First-principles data

Calculations on tetragonal SrCu₂Sb₂ (strontium copper antimonide) (space group P4/nmm, No. 129) (r²SCAN geometry) with hybrid DFT (HSE06) yield a mean Fermi velocity of 10.3 ×10⁵ m/s.

Calculations on NiSi2 (space group Fm-3m) (r2SCAN structure) with DFT (PBEsol) yield a mean Fermi velocity of 8.03 ×10⁵ m/s.

With r²SCAN+SOC, we obtain for hexagonal NiRhP (nickel rhodium phosphide) (space group P-62m, No. 189) (r²SCAN geometry) a mean Fermi velocity of 3.31 ×10⁵ m/s.

With r²SCAN+SOC, we obtain for tetragonal Lu-Au compound LuAu₄ (space group I4/m, No. 87) (r²SCAN geometry) a mean Fermi velocity of 8.71 ×10⁵ m/s.

Calculations on orthorhombic Ca-Au compound CaAu₂ (space group Imma, No. 74) (structure optimized with r2SCAN, axes chosen so that c > b > a) with DFT (r2SCAN) yield a mean Fermi velocity of 9.15 ×10⁵ m/s.

With LAK, we obtain for Nb5Ni4P4 (space group I4/m) (r2SCAN structure) a mean Fermi velocity of 2.80 ×10⁵ m/s.

Calculations on orthorhombic Y₃WB₇ (yttrium tungsten boride) (space group Cmcm, No. 63) (r²SCAN meta-GGA geometry, axes labelled b, c, a from longest to shortest) with DFT (r2SCAN) yield a mean Fermi velocity of 3.38 ×10⁵ m/s.

Calculations on orthorhombic Sc₃Ni₄Ge₄ (scandium nickel germanide) (space group Immm, No. 71) (structure optimized with r2SCAN, axes chosen so that c > b > a) with r²SCAN+SOC yield a mean Fermi velocity of 3.30 ×10⁵ m/s.

Calculations on TaNi3 (space group P21/m) (r2SCAN structure, axes a < b < c) with LAK yield a mean Fermi velocity of 3.19 ×10⁵ m/s.

Calculations on cubic Sc₃PbB (scandium lead boride) (space group Pm-3m, No. 221) (r²SCAN geometry) with DFT (r2SCAN) yield a mean Fermi velocity of 2.66 ×10⁵ m/s.

With hybrid DFT (HSE06), we obtain for orthorhombic Ca-Ni-Ga compound CaNiGa₂ (space group Cmcm, No. 63) (r²SCAN meta-GGA geometry, axes labelled b, c, a from longest to shortest) a mean Fermi velocity of 7.96 ×10⁵ m/s.

With hybrid DFT (HSE06), we obtain for TiAl3-type NbGa₃ (r²SCAN geometry) a mean Fermi velocity of 5.93 ×10⁵ m/s.

Calculations on LaZn2 (space group Imma) (r2SCAN structure, axes a < c < b) with DFT (r2SCAN) yield a mean Fermi velocity of 3.95 ×10⁵ m/s.

With DFT (r2SCAN), we obtain for hexagonal BaZrSe3 (space group P63/mmc) (r2SCAN structure) (remark: without dispersion, so weakly bound layers or chains may lie too far apart; its Fermi surface is small, so slight doping could change this greatly; it has a gap, or nearly one, in some functional, so may be no metal) a mean Fermi velocity of 2.62 ×10⁵ m/s.

Calculations on LaRu4Sb12 (space group Im-3) (r2SCAN structure) with r²SCAN+SOC yield a mean Fermi velocity of 2.46 ×10⁵ m/s.

Calculations on tetragonal HfVSi (hafnium vanadium silicide) (space group P4/nmm, No. 129) (r²SCAN geometry) with DFT (PBEsol) yield a mean Fermi velocity of 4.59 ×10⁵ m/s.

With DFT (r2SCAN), we obtain for cubic Pt₃O₄ (platinum oxide) (space group Pm-3n, No. 223) (r²SCAN geometry) a mean Fermi velocity of 3.83 ×10⁵ m/s.

Calculations on PdAsS (space group P213) (r2SCAN structure) with hybrid DFT (HSE06) yield a mean Fermi velocity of 4.23 ×10⁵ m/s.

With DFT (r2SCAN), we obtain for Ti3Ni4 (space group R-3) (r2SCAN structure) a mean Fermi velocity of 2.25 ×10⁵ m/s.

With DFT (PBEsol), we obtain for orthorhombic Pt-Ga compound Pt₅Ga₃ (space group Cmmm, No. 65) (at the r2SCAN equilibrium geometry, lattice constants ordered c < a < b) (remark: the lattice has imaginary phonons at 295 K in one or more functionals) a mean Fermi velocity of 6.55 ×10⁵ m/s.

Calculations on cubic Y₃GaC (yttrium gallium carbide) (space group Pm-3m, No. 221) (r²SCAN geometry) with LAK (remark: its Fermi surface is small, so slight doping could change this greatly) yield a mean Fermi velocity of 2.95 ×10⁵ m/s.

With DFT (PBEsol), we obtain for TaRhP (space group Pnma) (r2SCAN structure, axes b < a < c) a mean Fermi velocity of 3.06 ×10⁵ m/s.

Calculations on InTaS2 (space group P63/mmc) (r2SCAN structure) with DFT (r2SCAN) (remark: without dispersion, so weakly bound layers or chains may lie too far apart) yield a mean Fermi velocity of 5.17 ×10⁵ m/s.

With r²SCAN+SOC, we obtain for tetragonal Pd₅CdSe (palladium cadmium selenide) (space group P4/mmm, No. 123) (r²SCAN geometry) a mean Fermi velocity of 4.78 ×10⁵ m/s.

Calculations on Chevrel-phase NaMo₆Se₈ (r²SCAN geometry) with DFT (r2SCAN) yield a mean Fermi velocity of 1.75 ×10⁵ m/s.

With DFT (r2SCAN), we obtain for cubic Ba-Bi compound Ba₄Bi₃ (space group I-43d, No. 220) (r²SCAN geometry) (remark: without dispersion, so weakly bound layers or chains may lie too far apart) a mean Fermi velocity of 2.14 ×10⁵ m/s.

Calculations on shandite Ni₃Pb₂S₂ (r²SCAN geometry) with r²SCAN+SOC yield a mean Fermi velocity of 2.75 ×10⁵ m/s.

Calculations on hexagonal La-Rh-In compound LaRhIn (space group P-62m, No. 189) (r²SCAN geometry) with r²SCAN+SOC yield a mean Fermi velocity of 3.65 ×10⁵ m/s.

With r²SCAN+SOC, we obtain for tetragonal LaNiSi (lanthanum nickel silicide) (space group I4₁md, No. 109) (r²SCAN geometry) a mean Fermi velocity of 3.09 ×10⁵ m/s.

With r²SCAN+SOC, we obtain for hexagonal YRu₃B₂ (yttrium ruthenium boride) (space group P6/mmm, No. 191) (r²SCAN geometry) a mean Fermi velocity of 4.38 ×10⁵ m/s.

Calculations on CrB-type SrGe (space group Cmcm, No. 63) (at the r2SCAN equilibrium geometry, lattice constants ordered c < a < b) with hybrid DFT (HSE06) yield a mean Fermi velocity of 6.32 ×10⁵ m/s.

With DFT (r2SCAN), we obtain for Ba3Al2Sn2 (space group Immm) (r2SCAN structure, axes a < b < c) a mean Fermi velocity of 4.04 ×10⁵ m/s.